Computed values

[r2SCAN+rVV10] GeSe2 glass, one HCl molecule, at one cell's bottleneck, centred 2.49 Å from the nearest atom of the undisturbed glass, closest contact H to Se 2.13 Å (remark: a learned potential made the glass; one of the path's saddles is unconfirmed, so the barrier may be too low): hop length d over the migration barrier = 5.3 Å, largest shift in position of a glass atom from before to after the hop = 1.0 Å, E_m of that single hop from its higher-energy site (coarser settings) = 0.37 eV, diffusion barrier of that individual hop from its more stable site, with coarser settings = 0.98 eV
[r2SCAN+rVV10] a-SiCN:H (21 at.% H, Si46N32C26H28), one CH4 molecule, at one cell's bottleneck, in a ring of 9 Si, 4 C and 5 N atoms, centred 1.18 Å from the nearest atom of the undisturbed glass, closest contact H to H 1.65 Å (remark: the glass is a bond-switching model; for the intact gas, which may also react with the glass): hop length d over the migration barrier = 6.5 Å, largest shift in position of a glass atom from before to after the hop = 0.5 Å, E_m of that single hop from its higher-energy site (coarser settings) = 1.94 eV, diffusion barrier of that individual hop from its more stable site, with coarser settings = 2.72 eV
[r2SCAN+rVV10] ZrSiO4 glass, one Ar atom, at one cell's bottleneck, in a ring of 3 Zr, 4 Si and 7 O atoms, centred 1.46 Å from the nearest atom of the undisturbed glass, closest contact Ar to O 2.47 Å (remark: a learned potential made the glass; bonds of the glass change): hop length d over the migration barrier = 4.6 Å, largest shift in position of a glass atom from before to after the hop = 1.0 Å, E_m of that single hop from its higher-energy site (coarser settings) = 1.21 eV, diffusion barrier of that individual hop from its more stable site, with coarser settings = 3.11 eV
[r2SCAN+rVV10] In2O3 glass, one H2 molecule, at one cell's bottleneck, in a ring of 4 In and 4 O atoms, centred 1.81 Å from the nearest atom of the undisturbed glass, closest contact H to O 1.89 Å (remark: a learned potential made the glass; bonds of the glass change; for the intact gas, which may also react with the glass): hop length d over the migration barrier = 2.7 Å, largest shift in position of a glass atom from before to after the hop = 1.1 Å, E_m of that single hop from its higher-energy site (coarser settings) = 0.45 eV, diffusion barrier of that individual hop from its more stable site, with coarser settings = 0.48 eV
[r2SCAN+rVV10] GeO2 glass, one H2O molecule, at one cell's bottleneck, in a ring of 11 Ge and 11 O atoms, centred 2.18 Å from the nearest atom of the undisturbed glass, closest contact H to O 1.89 Å (remark: a learned potential made the glass): hop length d over the migration barrier = 2.1 Å, largest shift in position of a glass atom from before to after the hop = 0.8 Å, E_m of that single hop from its higher-energy site (coarser settings) = 0.44 eV, diffusion barrier of that individual hop from its more stable site, with coarser settings = 0.46 eV
[r2SCAN+rVV10] Y2Si2O7 glass, one Kr atom, at one cell's bottleneck, in a ring of 4 Y, 1 Si and 5 O atoms, centred 1.51 Å from the nearest atom of the undisturbed glass, closest contact Kr to O 2.53 Å (remark: a learned potential made the glass; bonds of the glass change; counted from a lower form of the glass; a lower path may be missing): hop length d over the migration barrier = 1.8 Å, largest shift in position of a glass atom from before to after the hop = 1.8 Å, E_m of that single hop from its higher-energy site (coarser settings) = 0.60 eV, diffusion barrier of that individual hop from its more stable site, with coarser settings = 1.15 eV
[r2SCAN+rVV10] a-SiOₓ (x = 1.75, Si40O70 model), one triplet O2 molecule, at one cell's bottleneck, in a ring of 7 Si and 7 O atoms, centred 1.9 Å from the nearest atom of the undisturbed glass, closest contact O to O 2.48 Å (remark: the glass is a bond-switching model; the search can miss sites where the gas takes an electron or reacts): hop length d over the migration barrier = 7.4 Å, largest shift in position of a glass atom from before to after the hop = 0.1 Å, E_m of that single hop from its higher-energy site (coarser settings) = 1.10 eV, diffusion barrier of that individual hop from its more stable site, with coarser settings = 1.14 eV